DFT results

Crystal & Symmetry & System & Theory & Remark & Result \\
\hline
chlorinated monoclinic HfO2(-111), with 9.2 Cl per nm² & - & reaction Hf(OH)2* + Cl* + H2O(g) → Hf(OH)3* + HCl(g) at a top Hf atom (originally bonded to 4 O and 3 Cl), 1.31 nm² cell & HSE06-D3(BJ)//r2SCAN+rVV10 & not checked against measurements; a state may be metastable; includes the strain of a crowded layer; may include a rearrangement of the surface & reaction energy of the ligand's uptake 0.10 eV \\
a-InZnO (In:Zn = 1:1) & - & In atom (bonded to 4 O; to 5 O without the defect; 2.40 Å from the defect) at an O vacancy holding one H (charge -1; as H on metal; the missing O was bonded to 1 In and 2 Zn; nearest metals Zn at 1.8 Å, In at 2.4 Å, Zn at 2.4 Å, In at 3.4 Å and Zn at 3.7 Å) & r2SCAN & such values missed their lab check, which had only other elements; a learned potential made the glass; it may ionize in a larger cell; metals trap two of the electrons, and in HSE06 such forms are almost never as stable as charge +1 & ¹¹⁵In quadrupole coupling C_Q (eQV_zz/h) 304 MHz; asymmetry parameter of the nuclear quadrupole interaction 0.40 \\
m-ZrO2 (001) slab in vacuum (P21/c, 6 cation layers) & - & dopants in the second cation layer: 1 Sn for Zr in a bare 2×1 cell of 54 Å² & LDA on r2SCAN+rVV10 geometries & not checked against measurements & solution energy (taking up rutile SnO2 and giving off monoclinic ZrO2) 0.364 eV per Sn; doping-induced shift of the dopant-side vacuum level relative to the far-side vacuum level 0.12 eV \\
(EtCp)2Ru adsorbed on clean Al(111) & - & undissociated, 0.91 molecules/nm² & r2SCAN+rVV10 & this method missed its lab check & ΔE_ads (negative means binding) -0.72 eV \\
acid ionization [Fe(C2H6O7P2)(H2O)4](aq) ⇌ H⁺(aq) + [Fe(C2H5O7P2)(H2O)4]⁻(aq) & - & ligand, in any protonation state: 1-hydroxyethane-1,1-diphosphonate & PBE0-D3(BJ)/SMD//B3LYP-D4 with 12 explicit outer waters & the same calculation in ωB97M-V/SMD missed its lab check; the method's mean absolute error on like measurements is 2.2 log units & acid dissociation exponent at 25 °C 4.1 \\
SnO2 glass & - & reaction Sn-O + NH3 → Sn-NH2 + H-O of one molecule with one Sn-O bond, at one 2.04 Å Sn–O bond picked for a low product, with the attacked Sn bonded to 6 O, and the leaving O to 2 Sn at 141° to the bond, with the molecule next to it before reaction & r2SCAN+rVV10 & a learned potential made the glass; other bonds change too & q_Bader(attacked Sn) 2.54 e; Bader charge q(O) of the leaving atom -1.28 e; Bader charge of the nitrogen from the molecule -1.38 e; atoms-in-molecules (AIM) net charge of the transferred hydrogen 0.54 e \\
N dangling bond (backed by two Si) with added H near the interface of SiO2 on Si3N4 (model 2) & - & depth in a-Si3N4 = 1.6 Å, relative to interface 2 & HSE06 & one site in one model; one charge is only metastable; the glass itself may hold the carrier; a lower structure may be missing; the carrier is trapped on other atoms nearby; this method missed its lab check & trap energy ET − EV for the +1/0 transition, with respect to the a-Si3N4 valence band -0.05 eV \\
interstitial H in amorphous In-Si oxide (In:Si = 5:1) & - & 155-atom sample no. 6, Fermi level at the conduction band minimum, against ½H2 & HSE06 (relaxed in HSE06) & a learned potential made the glass; not checked against measurements; includes a lasting rearrangement of the glass & lowest formation energy over all sites for a hydroxyl next to two trapped electrons at charge -1 -0.49 eV \\
monoclinic zirconia & P21/c & zirconium-site vanadium, global-minimum configuration found for each charge state & r2SCAN & the supercell may bias an open shell's anisotropy; not checked against measurements & slope of the defect formation energy versus biaxial strain in the (001) plane (tensile positive) for charge state 0 133 meV/%; dE_f/dε (uniaxial stress ∥ [100], tensile ε > 0, q = 0) 36 meV/% \\
a shorted capacitor of polar (Pca21) Hf0.5Zr0.5O2 (001) between Mo(110) electrodes & - & 8 cation planes thick, ordered alloy, bcc Mo strained to fit the film, single domain, polarization counted from cubic fluorite, with In in place of all the outermost cations and 1/2 O removed for each outermost cation at its top interface, polarized toward the top interface & r2SCAN+rVV10 & not checked against measurements; an interface reacted & E⊥ in the film (normal to the film plane, negative if opposing P) 3.2 MV/cm \\
HfZrO4 & Pc & Mg on Hf's site next to a vacancy of O, on the O site with 2 Hf + 1 Zr neighbours at a mean 2.11 Å, net spin 0 μB at charge +2 and 1 μB at charge +1 & HISS & a lower electronic state was found; one charge is never the lowest (negative U); such values missed their lab check & Franck–Condon relaxation energy in charge state +2 after a vertical transition from charge state +1 3.58 eV; Franck–Condon relaxation energy in charge state +1 after a vertical transition from charge state +2 4.51 eV \\
H2 adsorbed on Si-terminated tetragonal WSi2(112) precovered with 4.8 CH per nm² & - & 1.24 nm² cell & rev-vdW-DF2 & this method missed its lab check on clean surfaces; the surface itself rearranges & binding energy to the surface (negative if bound) -0.08 eV; change in adsorption energy relative to the clean surface (positive = weaker binding) -0.02 eV \\
α-cristobalite SiO2(101) slab with single (Q3) silanols at a coverage of 4.9 nm⁻² & - & surface O atom (bonded to Si, and to Ta of the adsorbate; 0.1 Å above the adsorbate-free surface's top heavy atom) beside the adsorbed product of the step O-Ta(NMe2)4* + H → O-Ta(NMe2)3(NMeCH2)* + H2 (earlier: Ta(NMe2)5 binds at O-H and loses NMe2 as HNMe2), 0.61 nm⁻² coverage & PBEsol ΔSCF on r2SCAN+rVV10 geometries & its lab check passed, but had no case like this; the product may have lower forms & O 1s BE (vs. E_vac of the adsorbate-free surface, one-point calibration to experiment) 536.10 eV; O 1s binding energy shift relative to the substrate peak -1.84 eV \\
cleavage of SiHCl3* into SiHCl2* + Cl* on a Mo3Si(110) slab terminated by Si and pre-covered by 3.7 N(CH3)2 per nm² & - & surface cell area 1.35 nm² & rev-vdW-DF2 & the barrier may be too high, as the path starts above the reactants' lowest state; the search may have missed a lower arrangement of the layer; a lower path may have been missed; DFT didn't follow the whole path & stretched Si-Cl bond length in the TS geometry (bond breaking) 2.07 Å; absolute value of the transition-state imaginary frequency, frozen slab 71 1/cm; net adsorbate charge at the transition state from Bader analysis -0.19 e; ZPE correction to the forward barrier -0.04 eV \\
single Re atom adsorbed on W(100) & - & - & r2SCAN+rVV10 & the slab's magnetism may be an artefact & d_min(adatom–W) at the lowest-energy adsorption site 2.51 Å; vertical distance above the outermost atom of the clean surface, at the minimum-energy site 1.36 Å; QTAIM (Bader) charge at the minimum-energy site -0.80 e; absolute value of the Hirshfeld-projected spin moment on the adatom, most stable site 0.01 Bohr magnetons \\
zinc blende GaN co-doped with 16.7% Mg and 16.7% Ge on the cation sites & - & stress-free, Ga32Mg8Ge8N48 SQS supercell, one configuration & HSE06 on r2SCAN+rVV10 geometries & this method missed its lab check & calculated VBM–CBM gap (counting any defect levels) 2.84 eV \\
diamond cubic silicon & Fd-3m & substitutional antimony impurity complexed with a substitutional platinum impurity (SbSi–PtSi), charge 0, spin 1/2, about Cs symmetry, nucleus: Si with 4 Si at 2.35 to 2.37 Å, 5.94 Å from the atom with the most spin, mean of 2 alike & DD-PBE0 on HSE06 geometries & - & N↑ − N↓ in the atom's Voronoi cell 0.022 electrons \\
N occupying a lattice site of Si with additional H near the interface between a film of HfO2 and its Si(001) substrate & - & d = 1.8 Å into Si, interface 1: upper Si(001)/HfO2 & HISS & one site in one model; one charge is only metastable; the passivant doesn't stay bonded at the defect; includes a wider rearrangement of the stack; its depth differs with its charge; the same calculation in HSE06 missed its lab check & +2/0 trap level above the silicon valence band edge -1.59 eV; +1/0 trap level above the silicon valence band edge -3.28 eV; 0/-1 trap level above the silicon valence band edge 2.63 eV \\
non-crystalline In–Ga–Zn oxide with [In]:[Ga]:[Zn] = 2:1:3 & - & O atom (bonded to 1 In, 1 Ga and 2 Zn; 3.90 Å from the defect) at interstitial H (charge +1; as a hydroxyl; nearest metals Zn at 2.6 Å, Ga at 2.8 Å, In at 2.8 Å, In at 2.8 Å and Ga at 2.9 Å) & r2SCAN & not checked against measurements; a learned potential made the glass; includes a lasting rearrangement of the glass; without the cell's charged background, about 0.2 eV higher per unit of positive charge; with the core hole its sign may differ & O 1s BE shift (initial state only) vs. mean O BE of the defect-free film 0.10 eV; O 1s binding energy shift in the initial-state approximation, relative to the same atom without the defect -0.08 eV \\
2H-molybdenum ditelluride & - & tellurium-site fluorine (FTe) & r2SCAN+rVV10 & - & no. of unpaired e⁻ (charge +1) 0.0; no. of unpaired e⁻ (charge 0) 1; m_loc(F), q = 0, PAW-sphere projection 0.03 Bohr magnetons \\
SiO2/Si0.75Ge0.25(001) strained to Si & - & O atom (bonded to 2 Si at 1.62 to 1.66 Å with an angle of 129°; 5.2 Å from the defect's centre; 0.8 Å into the amorphous SiO2 from the interface) at interstitial H (charge 0; spin moment 1 μB; 0.9 Å into the amorphous SiO2 from the interface) in a stack & PBEsol ΔSCF on HSE06 geometries & atoms' shifts narrowly missed their lab check; one small model of the interface; the alloy is an ordered stand-in & initial-state component of the O 1s binding-energy shift, referenced to the average peak position inside the pristine a-SiO2 -0.12 eV; final-state contribution to the O 1s core-level shift relative to the mean line inside defect-free amorphous SiO2 -1.09 eV \\
Mn substituting for Cu at the coincidence interface of Al-terminated θ-CuAl2(001) with two sheets of graphene & - & one solute atom per 1.08 nm², matched at 3:20 surface cells, rotated by 15°, graphene strained by 3.5% and -0.4% & RPBE+D4 & the same calculation in r2SCAN missed its lab check; an idealized interface, with no sites tried inside the graphene; its dispersion energy is unsure; its electronic state is unsure & Rice-Wang ΔW_sep per solute, solute retained on the cleaved CuAl2 surface (< 0 embrittling) -0.04 eV \\
NH3* on Ir(100) & - & - & r2SCAN+rVV10//rev-vdW-DF2 & the same calculation in rev-vdW-DF2 missed its lab check on binding energies & ΔG of adsorption at 200 °C and a pressure of 10 Pa, harmonic adsorbate model -0.42 eV; ΔG of adsorption at 300 °C and a pressure of 10 Pa, harmonic adsorbate model -0.20 eV; ΔG of adsorption at 400 °C and a pressure of 10 Pa, harmonic adsorbate model 0.02 eV \\
ditungsten carbide & P-31m & tungsten-site tin (SnW), chemical potentials bounded by the elemental phases or spontaneous vacancy formation, competing compounds not considered & PBEsol on r2SCAN geometries & not checked against measurements & Sn impurity formation energy in the W-rich limit, referenced to bulk Sn 3.35 eV; Sn impurity formation energy in the C-rich limit, referenced to bulk Sn 3.25 eV \\
diamond (carbon) & - & substitutional germanium impurity complexed with a substitutional beryllium impurity (GeC–BeC), charge -1, spin 1/2, about C3v symmetry, nucleus: C with 4 C at 1.53 to 1.56 Å, 3.77 Å from the atom with the most spin, mean of 3 alike & HSE06 & - & isotropic ¹³C hyperfine coupling constant 19.2 MHz; ¹³C anisotropic hyperfine parameter b (A∥ = a + 2b) 2.95 MHz; N↑ − N↓ in the atom's Voronoi cell 0.025 electrons; local s-channel spin population (PAW-sphere projection) 0.003 electrons; Np↑ − Np↓ in the atom's PAW sphere 0.010 electrons \\
t-ZrO2 (101) slab in vacuum (P42/nmc, 6 cation layers) & - & indexed on a 3.6 × 3.6 × 5.2 Å cell, with 2 H2O taken up on each face, doped with 1 La for Zr and 1 interstitial H per 45 Å² cell, dopants in the second cation layer & one-shot HSE06 on r2SCAN+rVV10 orbitals and geometries & not checked against measurements; sensitive to the arrangement of H; the k-mesh can miss a band edge & ionization energy of the surface near the dopants 7.65 eV; E_vac − E_VBM at the far surface 7.61 eV; electron affinity (EA) at the face closest to the dopants 2.02 eV; electron affinity of the far surface 1.98 eV; calculated VBM–CBM gap (counting any surface states) 5.63 eV \\
the transition state of the gas-phase oxidative addition Ir(EtCp)(CO) + H2O → IrH(EtCp)(OH)(CO) & - & singlet path & ωB97X-D3(BJ) & - & unsigned imaginary frequency νi 1305 1/cm; sum of Hirshfeld atomic charges Σq over the fragment from reactant 1 0.05 e \\
non-crystalline In–Ga–Zn oxide with [In]:[Ga]:[Zn] = 1:1:2 & - & O atom (neighbours Ga at 1.83 Å (which has 4 O), Zn at 1.89 Å (3 O), In at 2.11 Å (5 O); 3.67 Å from the defect) at an O vacancy (charge +2; the missing O was bonded to 1 In and 2 Zn; nearest metals Zn at 2.0 Å, Zn at 2.4 Å, In at 2.7 Å, Ga at 3.1 Å and Ga at 3.5 Å), broadening width 1 eV, energies corrected to reproduce the experimental peak in ZnO & r2SCAN with half a core hole & not checked against measurements; a learned potential made the glass & peak absorption cross section at the oxygen K edge (1st peak out of 5) 1.02 Mb; σ_peak (O K-edge, 2nd of 5 peaks) 0.86 Mb; photoabsorption cross-section σ at the 3rd of 5 O K-edge peaks 0.71 Mb; photoabsorption cross-section σ at O K-edge peak 4 of 5 0.76 Mb; photoabsorption cross-section σ at O K-edge peak 5 of 5 0.51 Mb \\
H3PO4-induced splitting of the Si–N bond in a water-solvated silicon nitride cluster (SiF3-N(SiH3)2) & - & 4 additional explicit water molecules, 1 M etchant, associative mechanism & PBE0-D3(BJ)/SMD//B3LYP-D4 & this method missed its lab check & ΔG(separated reactants → reactant complex) at 25 °C 27.3 kJ/mol; Gibbs energy of activation Δ‡G for TS1 measured from the isolated reactants (formation of the Si-O bond, 25 °C) 29.6 kJ/mol; ΔG of the first intermediate (adduct) vs. separated reactants at 25 °C 0.8 kJ/mol; Gibbs free energy of the second transition state (H transfer) relative to the separated reactants at 25 °C 30.8 kJ/mol; relative Gibbs energy of the adduct INT2 (25 °C, separated reactants as zero) 18.2 kJ/mol; relative Gibbs energy of TS3 (Si-N scission, 25 °C, separated reactants = 0) 20.0 kJ/mol \\
the reaction AlH3(N(CH3)3)* → AlH3* + N(CH3)3* on Mo(110) precovered with 2.9 (CH3)3CN per nm² & - & 1.75 nm² cell & harmonic transition-state theory on r2SCAN+rVV10//rev-vdW-DF2 & the same calculation in rev-vdW-DF2 missed its lab check on clean surfaces' barriers; only an estimate, as no saddle converged; may be too fast, as any rise to the separated fragments isn't counted & log10 of the reactive sticking coefficient at 300 °C, neglecting site blocking by the layer 0.0 \\
a-HfO2 on a-InGa3Zn2O8 & - & added F atom (bonded to 2 Ga at 1.93 to 1.99 Å with an angle of 102°; 2.2 Å into the amorphous InGa3Zn2O8 from the interface) at an O vacancy with added 2 F (charge 0; 2.4 Å into the amorphous InGa3Zn2O8 from the interface) in a stack & PBEsol ΔSCF on HSE06 geometries & atoms' shifts narrowly missed their lab check; one small model of the interface & F 1s core-level binding energy referenced to the a-InGa3Zn2O8 VBM (calibrated against one experimental line) 683.35 eV \\
H interstitial in 10:1:1 (In:Ga:Zn) amorphous In-Ga-Zn oxide & - & Δμ = 0 relative to ½H2, EF = CBM, sample 6 with 177 atoms & r2SCAN & a learned potential made the glass; the activation energy is too high, to judge by measurements & combined formation (lowest) and long-range migration energy, E_f + Eb, in the +1 charge state -0.45 eV \\